The band of the wag of SiH2 bonded to Cl and Si (one mode per cell) at the reacting site after the step SiH2Cl2(g) → SiH2Cl* + Cl* (at an adatom and the nearest rest atom (bare Si and bare Si)) on clean Si(111)-2×2 with adatoms (cell area 1.5 nm²) was studied in PBEsol (remark: not checked against measurements; the product may have lower forms), where its IR intensity per cell with the field normal to the surface equals 49 km/mol.

The band of the antisymmetric deformation of CH3 bonded to N (mixed with the antisymmetric deformation of CH3 bonded to C; 4 modes per cell) at the reacting site after the step O-H* + Mo(NtBu)2(NMe2)2 → O-Mo(NtBu)2(NMe2)* + HNMe2 on (101) surface of α-cristobalite SiO2 with 4.9 Q³ silanols/nm² (cell area 1.6 nm²) was studied in rev-vdW-DF2 (remark: not checked against measurements; the product may have lower forms), where its IR intensity per cell with the field normal to the surface equals 7.4 km/mol.

Within rev-vdW-DF2, the band of the skeletal bend at C bonded to C and three F (mixed with the skeletal bend at C bonded to C and two O; the highest in wavenumber of 4 such; one mode per cell) at the reacting site after the step OH* + CF3COOH → O2CCF3* + H2O on hydroxylated (-111) surface of monoclinic HfO2 with 2.3 terminal OH/nm² and 2.3 bridging OH/nm² (cell area 1.3 nm²) (remark: not checked against measurements; the product may have lower forms) is found to have an IR intensity per cell with the field normal to the surface of 28 km/mol.

Within PBEsol, the band of the Si-N stretch of NH2 bonded to Si (mixed with the motion of the slab's own bonds; one mode per cell) at the reacting site after the step N-MoF5* + NH3 → N-MoF4(NH2)* + HF (earlier: MoF6 binds at N-H and loses F as HF; one surface proton had also moved) on β-Si3N4(0001) with 6.0 NH2 and 6.0 NH per nm² (1.5 nm² cell) (remark: not checked against measurements; the product may have lower forms; less sure, as it couples to atoms that were held; rough, from few k-points) is found to have an IR intensity per cell summed over both in-plane directions of 110 km/mol.

The band of the bend of CH bonded to three Si (mixed with the antisymmetric Si-C stretch of CH bonded to three Si; 11 modes per cell) on 4H-SiC(000-1) with one C–H bond at every outermost C atom (cell area 1.0 nm²) was studied in PBEsol (remark: not checked against measurements; rough, from few k-points), where its IR intensity per cell summed over both in-plane directions equals 3600 km/mol.

The band of the bend of OH bonded to three Al (the lower in wavenumber of 2 such; 7 modes per cell) on hydroxylated α-Al2O3(0001), with 5.1 terminal OH and 5.1 bridging OH per nm² (1.4 nm² cell) was studied in rev-vdW-DF2 (remark: not checked against measurements), where its IR intensity per cell with the field normal to the surface equals 4.1 km/mol.

The band of the symmetric C-H stretch of CH3 bonded to C (one mode per cell) at the reacting site after the step EtSH → SEt* + H* (EtSH dissociates at a bond to H) on adsorbate-free Ru(0001) (cell area 1.0 nm²) was studied in r²SCAN+rVV10 (remark: not checked against measurements; the product may have lower forms), where its IR intensity per cell with the field normal to the surface equals 4.1 km/mol.